Crystal & Symmetry & Method & Result \\
\hline
CsNaTiBr6 & P312, no. 149 & r²SCAN+rVV10 & mean electron mass 8.20 electron masses \\
C8H12CuN2O8S2 & P21/c, no. 14 & r²SCAN+rVV10 & hole mass (along b) 6.2 m_e; hole mass (at 5° from c) 6.4 m_e; hole mass (at 5° from the normal to the bc plane) 13 m_e \\
Ni5SnSi & P4/mmm, no. 123 & r2SCAN & interband ε2 (0.5 eV) 57; interband ε2 (0.75 eV) 109; interband ε2 (1 eV) 58; interband ε2 (1.25 eV) 47; interband ε2 (1.5 eV) 32; interband ε2 (2 eV) 16 \\
ZrCo4Pt & F-43m, no. 216 & r2SCAN & interband ε2 (0.5 eV) 81; interband ε2 (0.75 eV) 57; interband ε2 (1 eV) 65; interband ε2 (1.25 eV) 52; interband ε2 (1.5 eV) 33; interband ε2 (2 eV) 17 \\
Ba2Ga2SiO7 & P21, no. 4 & r2SCAN & energy above hull 0.0 meV/atom; cohesive energy 5.65 eV/atom; density 4.95 g/cm³ \\
CrCoIr2 & Pmmn, no. 59 & r2SCAN & site moments (Cr) -2.18 μB; site moments (Co) 2.04 μB; site moments (Ir) 0.49 μB \\
Tl3Cd2F7 & I4/mmm, no. 139 & r2SCAN & electrons per atom (filled shells, F 2p) 5.7; band centre from the valence band top (filled shells, F 2p) -2.23 eV \\
La2CuGa4Al3 & P-4m2, no. 115 & r2SCAN & unscreened plasma energy of free electrons 3.36 eV; least unscreened plasma energy over polarisations 2.20 eV; lowest plasmon 13.58 eV; plasmonic quality −ε1/ε2 at 633 nm 0.04; sunlight absorbed by an opaque piece 38 %; daylight through a 10 nm film 16 % \\
LaIrPdSn2 & P4/nmm & r2SCAN & states at the Fermi level 0.57 per eV per atom \\
LaPt5Al2 & Immm, no. 71 & r2SCAN & states at Fermi level with spin-orbit coupling 0.44 per eV per atom; cohesive energy with spin-orbit coupling 5.58 eV/atom \\
NbInSb & Fddd, no. 70 & r2SCAN & mean interband ε2 from 800 to 2500 nm 25 \\
ScHfNi2Al4 & Amm2 & r2SCAN & energy of formation -0.7 eV per atom \\